Calculated properties

| crystal | symmetry | system | theory | remark | log10 of the vacancy concentration per host atom required to trap 50% of the C at 100 °C | log10 of the vacancy concentration per host atom required to trap 50% of the C at 400 °C | log10 of the vacancy concentration per host atom required to trap 50% of the C at 800 °C |
|---|---|---|---|---|---|---|---|
| RuO2 | P42/mnm | C trapped at a vacancy of O | PBEsol on rescaled r2SCAN geometries | not checked against measurements; run without spin, though r2SCAN would give the crystal moments | -42.6 | -23.8 | -15.1 |
| rhodium silicide | #62 | V_Si–C complex | PBEsol on rescaled r2SCAN geometries | not checked against measurements | -32.5 | -18.3 | -11.7 |